Zn2Cd2TeSe2S in P2 by PBE+D3 (remark: doubtful: it includes the strain energy of another functional's geometry) => energy of mixing ΔE_mix (reference states: Zn4TeSe2S and Cd4TeSe2S, both in space group P-42m) 11.37 meV/atom
CdZn3TeSe2S in Cm by PBE+D3 (remark: doubtful: it includes the strain energy of another functional's geometry) => energy of mixing ΔE_mix (reference states: Zn4TeSe2S and Cd4TeSe2S, both in space group P-42m) 10.80 meV/atom